gaseous In(SiH3)2⁺, singlet, cation of: bis(silyl)indium
functional: ωB97X-D3(BJ)
In-Si distance (center to ligand): 2.547 Å
Si-In-Si angle: 180 degrees